DFT results

We ran ωB97M-V/SMD//B3LYP-D4 on the intermediate in the aqueous cleavage of the Mo-O bond of MoO2(OH)-OMoO2OH (a cluster model of MoO3) by H3PO4 (1 further explicit water, etchant at 1 mol/L, a path on which the metal first binds the new group; at this point: with the bond whole and a new group other than water on the metal) and found that its WBI of the Mo–O bond to the leaving group is 0.70, its q_IAO(central Mo) is 1.88 e and its IAO charge on the leaving O is -0.78 e.